[r²SCAN on HSE06 geometries] bixbyite In2O3 (Ia-3), Se on O's site, charge +1, spin 1/2, about C1 symmetry, nucleus: In with 5 O at 2.09 to 2.24 Å and 1 Se at 2.90 Å, 2.9 Å from the atom with the most spin (remark: this charge is never the stable one; the sign means little, as η is near 1): C_Q(¹¹⁵In) = 132 MHz
[r²SCAN+rVV10] a-C:H with 36 at.% H (modeled as C96H54), reaction C=C + NH3 → C(NH2)-CH of one molecule with one C=C bond, at one 1.36 Å bond picked for a low transition state, with the attacked C bonded to 3 C, and the double bond's other C to 3 C at angles of 117° and 124° to the bond (remark: barely checked against measurements; the glass is a bond-switching model; probably about 0.2 eV too low, to judge by coupled cluster on molecules): transition state energy E_TS (referenced to the free gas and pristine glass) = 1.68 eV, activation energy E_a from the lowest-energy pre-reaction state at the bond = 1.11 eV